Simulation summary

## gas-phase dissociative electron attachment e⁻ + PCl2(NHMe) → PCl(NHMe)⁻ + Cl
B2GP-PLYP-D3(BJ)//ωB97X-D3(BJ) results
remark: not checked against measurements
reaction threshold energy from thermochemistry at 0 K: 2.28 eV

## gas-phase dissociative electron attachment e⁻ + Ti(OMe)2 → Ti(OMe) + OCH3⁻
B2GP-PLYP-D3(BJ)//ωB97X-D3(BJ) results
remark: not checked against measurements; a ground state's spin is unsure
reaction threshold energy from thermochemistry at 0 K: 3.63 eV

## gas-phase DI channel e⁻ + SiHF₂I → 2e⁻ + SiF₂I⁺ + H
B2GP-PLYP-D3(BJ)//ωB97X-D3(BJ) results
remark: not checked against measurements
reaction threshold energy from thermochemistry at 0 K: 11.95 eV

## the gas-phase dissociative ionization e⁻ + Mo(C4H6)(CO)4 → Mo(CO)4 + 1,3-C4H6⁺ + 2 e⁻, ligand: butadiene
B2GP-PLYP-D3(BJ)//ωB97X-D3(BJ) results
remark: not checked against measurements
reaction threshold energy from thermochemistry at 0 K: 11.05 eV

## gas-phase dissociative ionization e⁻ + AlCl(NMe3) → Al(NMe3)⁺ + Cl + 2 e⁻
PBE0-D3(BJ)//ωB97X-D3(BJ) results
remark: not checked against measurements
reaction threshold energy from thermochemistry at 0 K: 9.79 eV

## OH⁻ formation from gaseous RuF(OH) by electron-induced ion-pair dissociation, leaving RuF⁺
B2GP-PLYP-D3(BJ)//ωB97X-D3(BJ) results
remark: not checked against measurements
reaction threshold energy from thermochemistry at 0 K: 10.59 eV

## dissociative electron ionisation of isolated MoCl₂(CO)₃ (products: MoCl₂(CO)₂, CO⁺, 2 e⁻)
B2GP-PLYP-D3(BJ)//ωB97X-D3(BJ) results
remark: not checked against measurements; a ground state's spin is unsure
reaction threshold energy from thermochemistry at 0 K: 15.12 eV

## appearance of I⁺ from gaseous AlBr₂I under electron impact (co-products: AlBr₂ + 2 e⁻)
r2SCAN-D4//ωB97X-D3(BJ) results
remark: not checked against measurements
reaction threshold energy from thermochemistry at 0 K: 13.69 eV

## gas-phase dissociative ionization e⁻ + Me2S → CH3SCH2 + H⁺ + 2 e⁻, parent molecule: dimethyl sulfide
CCSD(T)//ωB97X-D3(BJ) results
remark: not checked against measurements
reaction threshold energy from thermochemistry at 0 K: 17.57 eV

## the gas-phase dissociative ionization e⁻ + MoOCl → MoCl⁺ + O + 2 e⁻
PBE0-D3(BJ)//ωB97X-D3(BJ) results
remark: not checked against measurements
reaction threshold energy from thermochemistry at 0 K: 14.10 eV

## gas-phase dissociative electron attachment e⁻ + SiH3(SMe) → SiH2(SMe) + H⁻
r2SCAN-D4//ωB97X-D3(BJ) results
remark: not checked against measurements
reaction threshold energy from thermochemistry at 0 K: 2.91 eV

## gas-phase dissociative electron attachment e⁻ + iPr-fmd → (CH3)2CHNCH⁻ + NiPr, parent molecule: the neutral radical of the N,N'-diisopropylformamidinato ligand
CCSD(T)//ωB97X-D3(BJ) results
remark: not checked against measurements
reaction threshold energy from thermochemistry at 0 K: 2.97 eV

## gas-phase dissociative electron attachment e⁻ + InMe(OSiMe3) → InMe⁻ + OSiMe3
ωB97M-V//ωB97X-D3(BJ) results
remark: not checked against measurements
reaction threshold energy from thermochemistry at 0 K: 2.54 eV

## appearance of F⁺ from gaseous GeFCl₃ under electron impact (co-products: GeCl₃ + 2 e⁻)
ωB97M-V//ωB97X-D3(BJ) results
remark: not checked against measurements
reaction threshold energy from thermochemistry at 0 K: 22.49 eV

## the gas-phase dissociative ionization e⁻ + SiMe2I → SiMe2⁺ + I + 2 e⁻
ωB97M-V//ωB97X-D3(BJ) results
remark: not checked against measurements
reaction threshold energy from thermochemistry at 0 K: 9.90 eV

## O-loss channel forming MoOBr₂⁻ in DEA to gaseous MoO₂Br₂
B2GP-PLYP-D3(BJ)//ωB97X-D3(BJ) results
remark: not checked against measurements
reaction threshold energy from thermochemistry at 0 K: 4.28 eV

## gas-phase formation of the bare Rh⁺ ion via e⁻ + Rh(SiH₃) → Rh⁺ + SiH₃ + 2e⁻
CCSD(T)//ωB97X-D3(BJ) results
remark: not checked against measurements; an atom's spin-orbit lowering may be too small
reaction threshold energy from thermochemistry at 0 K: 10.28 eV

## electron-impact dissociative attachment of IrHF₃ gas forming IrHF₂ and F⁻
ωB97M-V//ωB97X-D3(BJ) results
remark: not checked against measurements
reaction threshold energy from thermochemistry at 0 K: -0.51 eV

## gas-phase dissociative electron attachment e⁻ + Zr(MeCp)2(OMe) → Zr(MeCp)2⁻ + OCH3
ωB97M-V//ωB97X-D3(BJ) results
remark: not checked against measurements
reaction threshold energy from thermochemistry at 0 K: 4.55 eV

## appearance of H⁺ from gaseous MoHF₂ under electron impact (co-products: MoF₂ + 2 e⁻)
B2GP-PLYP-D3(BJ)//ωB97X-D3(BJ) results
remark: not checked against measurements
reaction threshold energy from thermochemistry at 0 K: 16.19 eV

## dissociative electron ionisation of isolated RhO(OH)₂ (products: RhO(OH), OH⁺, 2 e⁻)
r2SCAN-D4//ωB97X-D3(BJ) results
remark: not checked against measurements
reaction threshold energy from thermochemistry at 0 K: 16.33 eV

## ion-pair production in the gas phase (e + TiF₂(NH₃) → NH₃⁺ + TiF₂⁻ + e)
r2SCAN-D4//ωB97X-D3(BJ) results
remark: not checked against measurements
reaction threshold energy from thermochemistry at 0 K: 10.28 eV

## gas-phase ion-pair formation e⁻ + TaF4(OSiMe3) → TaF3(OSiMe3)⁺ + F⁻ + e⁻
r2SCAN-D4//ωB97X-D3(BJ) results
remark: not checked against measurements
reaction threshold energy from thermochemistry at 0 K: 9.13 eV

## the gas-phase dissociative electron attachment e⁻ + CdBr2 → CdBr⁻ + Br
PBE0-D3(BJ)//ωB97X-D3(BJ) results
remark: not checked against measurements
reaction threshold energy from thermochemistry at 0 K: 1.10 eV

## the gas-phase dissociative electron attachment e⁻ + Y(EtCp) → Y + EtCp⁻
B2GP-PLYP-D3(BJ)//ωB97X-D3(BJ) results
remark: not checked against measurements; a ground state's spin is unsure; an atom's spin-orbit lowering may be too small
reaction threshold energy from thermochemistry at 0 K: 2.45 eV

## NH₂⁻ formation from gaseous SiF(NH₂)₃ by electron-induced ion-pair dissociation, leaving SiF(NH₂)₂⁺
r2SCAN-D4//ωB97X-D3(BJ) results
remark: not checked against measurements
reaction threshold energy from thermochemistry at 0 K: 10.50 eV

## gas-phase dissociative ionization e⁻ + Hnacnac → CH3NC(CH3)CHCCH3 + NHMe⁺ (rearranged) + 2 e⁻, parent molecule: N,N'-dimethyl-2,4-pentanediimine (enamine)
r2SCAN-D4//ωB97X-D3(BJ) results
reaction threshold energy from thermochemistry at 0 K: 10.37 eV

## Br-loss channel forming SiF₃⁻ in DEA to gaseous SiF₃Br
r2SCAN-D4//ωB97X-D3(BJ) results
remark: not checked against measurements
reaction threshold energy from thermochemistry at 0 K: 2.02 eV

## gas-phase dissociative ionization e⁻ + InMe(NiPr2) → InMe + NiPr2⁺ (rearranged) + 2 e⁻
ωB97M-V//ωB97X-D3(BJ) results
remark: not checked against measurements
reaction threshold energy from thermochemistry at 0 K: 6.13 eV

## gas-phase formation of the bare Rh⁺ ion via e⁻ + Rh(OH) → Rh⁺ + OH + 2e⁻
ωB97M-V//ωB97X-D3(BJ) results
remark: not checked against measurements; an atom's spin-orbit lowering may be too small
reaction threshold energy from thermochemistry at 0 K: 10.33 eV

## the gas-phase dissociative electron attachment e⁻ + Sn(NH2)4 → Sn(NH2)3 + NH2⁻
r2SCAN-D4//ωB97X-D3(BJ) results
remark: not checked against measurements
reaction threshold energy from thermochemistry at 0 K: 2.25 eV

## gas-phase dissociative electron attachment e⁻ + SiCl4(PMe3) → SiCl3(PMe3)⁻ (as loosely held pieces) + Cl
B2GP-PLYP-D3(BJ)//ωB97X-D3(BJ) results
remark: not checked against measurements
reaction threshold energy from thermochemistry at 0 K: 1.68 eV